First-principles data

Q: What does r²SCAN give for Ta at the coincidence interface of Rh(111) with Ta-terminated WC-type TaN(0001) (substituting for Rh 3.3 Å from the interface plane, one solute atom per 1.00 nm², matched at 16:13 surface cells, rotated by 13.9°, TaN strained by 1.5% and 1.5%) (remark: not checked against measurements; an idealized interface, with no sites tried inside the TaN)?
A: The solute segregation energy, referenced to a substitutional site in bulk Rh (negative values favour segregation) is 0.24 eV.

Task: estimate the RPBE result for In segregated at the Σ3 (112)[11̄0] symmetric tilt grain boundary in fcc Rh (solute coverage of one atom per 0.71 nm²) (remark: the same calculation in r2SCAN missed its lab check).
Answer: segregation energy at the preferred site with respect to the substitutional position in bulk Rh (negative = exothermic) -0.37 eV